First-principles data

PZT 50/50 (Pmm2), -0.75% strain applied along the [100] axis
functional: DFT-PBEsol
remark: doubtful
hole effective mass (harmonic mean over directions): 0.520 mₑ

ordered GaSe0.5S0.5 (R3m), [1-100]–[0001] shear strain: +3.38%
functional: r²SCAN+D3(BJ)
hole effective mass (harmonic mean over directions): 0.393 mₑ
E_strain: 0.932 meV per atom
shear stress: 0.396 GPa